Computed values

* InGaS2 (P-3m1), two-dimensional crystal, 3-layer slab: r2SCAN+D3(BJ) (remark: doubtful) ionisation energy 6.0 eV
* 1T-tin(IV) selenide (P-3m1), two-dimensional crystal, 2-layer slab: r2SCAN+rVV10 ionisation energy 6.3 eV
* PtPBr (P3m1), sheet, 3 layers: PBE+D3(BJ) (remark: doubtful) ionisation energy 5.1 eV
* ferric oxychloride (Pmmn), two-dimensional crystal, 1 monolayer: DFT (r2SCAN) (remark: not the ground state) ionisation energy 7.0 eV
* SnGe4Si (Imm2), (1 0 0) slab, 6.1 Å layer with hydrogen surface passivation: DFT-PBEsol ionisation energy 4.6 eV
* YAlN2 (R3m), (11-20) slab, slab thickness = 6.8 Å: hybrid DFT (HSE06) ionisation energy 4.2 eV
* Sb4S3Te3 (Cm), two-dimensional crystal, 1 monolayer: PBE+D3 (remark: doubtful) ionisation energy 5.8 eV
* KSbS2 (C2/c), (0 0 1) slab, slab thickness = 5.9 Å: DFT-PBE ionisation energy 4.9 eV